Computed values

compound	case	method	remark	Rh 3d5/2 BE (vs. E$_{F}$, one-point calibration to experiment) [eV]	ΔE$_{B}$(Rh 3d5/2) relative to the substrate line [eV]
clean (111) surface of rhodium	surface Rh atom (bonded to H and 9 Rh; level with the adsorbate-free surface's top heavy atom; one of 6 alike) beside reacted SiH3(NEt2) (split into C4H10NSi (on Rh) and 3 × H (on Rh)), coverage 1.01 per nm²	RPBE ΔSCF on r²SCAN+rVV10 geometries	its lab check passed, but had no case like this; other products may be lower	306.83	-0.39